First-principles data

PW91 run on MoSSe, As substituting for S in a sheet, 25% As (remark: doubtful) finished: work function Φ = 5.22 eV
r2SCAN run on PdCo [P-6m2, #187], (11-20) surface plane, 8.0 Å thin film finished: work function Φ = 4.54 eV
r2SCAN run on GeIn2Te4, Cl-for-Te substitution (6-fold site) in a sheet, x_Cl = 6.25% (remark: doubtful) finished: work function Φ = 5.03 eV
LDA run on ThPt2Si2 [P4/nmm], (100) surface, 8.5 Å film finished: work function Φ = 4.29 eV
vdW-DF2 run on SnTiSe4 [P2/m, #10], atomically thin sheet, 2 ML finished: work function Φ = 6.11 eV
PBE run on MoTiCS [P-6m2, #187], (11-20) surface plane, 8.0 Å thin film finished: work function Φ = 4.65 eV
r²SCAN+rVV10 run on CrB4 [Immm, #71], (110) surface plane, 7.2 Å thin film (remark: doubtful) finished: work function Φ = 5.34 eV
revPBE run on rock-salt VC [Fm-3m, #225], (001) surface plane, 18.5 Å thin film finished: work function Φ = 4.08 eV; vs observed: VC (Fm-3m): work function 3.85 eV (298 K)
PBE run on PtCoGeSi [P2_1, #4], (100) surface plane, 4.8 Å thin film finished: work function Φ = 4.77 eV
PBEsol run on ZrTiGe2Si2 [C2], (100) surface, 6.6 Å film finished: work function Φ = 4.14 eV
PBEsol run on t-Te, (10-11) surface plane, 19.2 Å thin film finished: work function Φ = 4.73 eV; vs observed: Te (hexagonal, P3121): work function 4.95 eV
PBEsol run on PtBi2 [I4/mmm], (100) surface, 5.1 Å film finished: work function Φ = 4.08 eV
r2SCAN run on FeCo [P2/c, #13], (001) surface plane, 8.0 Å thin film finished: work function Φ = 4.35 eV
PBE run on vacancy-ordered double perovskite WRb2Cl6, (111) surface plane, 17.0 Å thin film finished: work function Φ = 3.75 eV
PBEsol run on AlCuNi [I4mm, #107], (110) surface plane, 10.3 Å thin film finished: work function Φ = 4.88 eV
PBEsol run on GaMnNi2 [I4/mmm, #139], (100) surface plane, 5.6 Å thin film finished: work function Φ = 4.53 eV
PBEsol run on SnIn2 [C2/m, #12], (010) surface plane, 5.0 Å thin film finished: work function Φ = 4.18 eV
PBE run on Mo5Nb [Cmmm, #65], (010) surface plane, 8.9 Å thin film finished: work function Φ = 4.63 eV
PBE run on PdRuGe2 [Pmn2_1, #31], (010) surface plane, 5.8 Å thin film finished: work function Φ = 4.76 eV
r2SCAN run on CoAu [P4/mmm], (110) surface, 3.9 Å film finished: work function Φ = 4.88 eV
PBEsol run on Co2Mn [P-3m1, #164], (0001) surface plane, 17.9 Å thin film (remark: doubtful) finished: work function Φ = 4.94 eV
revPBE run on LaLi4Rb [P6/mmm, #191], (11-20) surface plane, 7.8 Å thin film finished: work function Φ = 2.62 eV
optB86b-vdW run on theta-TaN [P-6m2], (11-20) surface, 5.9 Å film finished: work function Φ = 4.59 eV; vs observed: TaN (phase not stated): work function 4.3 eV (film, approximate, gate metal)
optB86b-vdW run on W, (110) film, about 11 Å thick finished: work function Φ = 4.96 eV